Task: estimate the r2SCAN meta-GGA result for gittinsite (CaZrSi$_2$O$_7$).
Answer: average Ca Bader charge 1.64 e, average Zr Bader charge 2.76 e, average Si Bader charge 3.33 e and average O Bader charge -1.58 e

Task: estimate the r2SCAN meta-GGA result for VMnAl2 (F-43m).
Answer: Mn–Al nearest-neighbor distance 2.62 Å, V–Al nearest-neighbor distance 2.62 Å and V–Mn nearest-neighbor distance 2.62 Å

Q: What does r2SCAN meta-GGA give for LaPO4 (Cmcm)?
A: The P–O nearest-neighbor distance is 1.54 Å and the La–O nearest-neighbor distance is 2.44 Å.

Q: What does HSE06 hybrid DFT give for orthorhombic BaLa$_2$VO$_5$ (Immm, #71)?
A: The calculated E$_g$ is 1.0 eV.